At the HISS+SOC level, the (111) surface of cubic potassium hexabromoiridate (K₂IrBr₆) in Fm3̄m, no. 225 (11.7 Å thick) shows a density of states within about 0.2 eV of the Fermi level of 0.525 states/eV per atom. According to DFT-PBEsol, Rb at the Cs position (18-fold site) in monoclinic Cs₂PdBi₂ in C2/c, no. 15 (sublattice concentration 1/12) has a calculated widest gap near the Fermi level of 0.505 eV and a calculated gap between filled and empty levels of 0.505 eV. At the WC level, tetragonal Ba₂Fe₂OS₂F₂ in I4/mmm, no. 139 shows a density of states within about 0.4 eV of the Fermi level of 0.365 states/eV per atom, a spin polarisation near the Fermi level of -70.01 % and a largest spin moment on one atom of 3.475 μB. According to SOGGA, a tetragonal TiVAs(101) slab in P4/nmm, no. 129 (9.5 Å thick) has a work function of 3.0 eV. At the PBEsol+DMFT level, Ni at the Co position (site 3 of 3) in trigonal Fe₂Co₃Pd in P3m1, no. 156 (Ni doping level: 8.33%) shows a largest lasting moment of a d shell in the paramagnet of 2.154 μB and a largest instantaneous moment of a d shell of 2.568 μB. According to r²SCAN+rVV10+SOC, an orthorhombic Zr₂IrPtSi₂(100) slab in Pmn2₁, no. 31 (5.8 Å thick) has a surface energy of 2.7 J/m2. At the DFT-PBEsol level, HfPtAl in P-62m shows a density of states within about 0.2 eV of the Fermi level of 0.341 states/eV per atom. According to DFT (LDA), Cu at the Ag position (site 3 of 4) in tetragonal Ag₉ZnAl₂ in P4/mmm, no. 123 (sublattice concentration 1/18) has a density of states within about 0.4 eV of the Fermi level of 0.289 states/eV per atom. According to DFT-HSE06, orthorhombic CdZn₃Se₂Te₂ in Pmm2, no. 25 has a calculated widest gap near the Fermi level of 1.625 eV and a calculated gap between filled and empty levels of 1.625 eV. At the DFT-PBEsol level, a tetragonal V₃Cu₂(001) slab in I4/mmm, no. 139 (20.6 Å thick) shows a calculated band gap of 0.0 eV. At the DFT-HSE06 level, a neutral O vacancy (site 6 of 8) in monoclinic Al₂TaNbO₈ in Cm, no. 8 (36-site supercell) shows a calculated widest gap near the Fermi level of 3.385 eV, a calculated gap between filled and empty levels of 2.176 eV, a net spin moment of the cell of 2 μB and a largest spin moment on one atom of 0.537 μB. According to DFT-PBEsol, cubic NbSeI in F4̄3m, no. 216 has a density of states within about 0.4 eV of the Fermi level of 0.664 states/eV per atom. According to TM, As at the Te position (site 6 of 7) in trigonal Mo₃VSeTe₇ in P3m1, no. 156 (sublattice concentration 1/21) (remark: doubtful: the moment doesn't fit the electron count, so bands are partly filled on this k-mesh) has a net spin moment of the cell of 2.837 μB and a largest spin moment on one atom of 0.861 μB. According to DFT (LDA), a sheet of HfPtS3Se in Pm (2 layers) (remark: doubtful) has an electron affinity of 5.7 eV. According to SG4, a neutral Zr vacancy (15-fold site) in orthorhombic Zr₃AuC in Cmcm, no. 63 (30-site supercell) has a density of states within about 0.4 eV of the Fermi level of 0.746 states/eV per atom. According to DFT-r2SCAN, a neutral Ag-on-Sc antisite defect in tetragonal La₂ScAg in P4mm, no. 99 (32-atom host supercell, chemical potentials taken from the elemental phases) has a formation energy of 0.2 eV.